Simulation summary

[optB88-vdW//rev-vdW-DF2] dissociation of adsorbed CH₃OH into adsorbed CH₂OH and H on CH₂CHCH₂-precovered Mo(321) (2.7 CH₂CHCH₂ per nm²), lateral cell area: 1.11 nm² (remark: the same calculation in rev-vdW-DF2 missed its lab check on clean surfaces' barriers; the layer rearranges into a higher form than its reference, and a lower one may exist; any barrier to entering the layer is left out): apparent activation barrier, referenced to the gas-phase reactant = 0.07 eV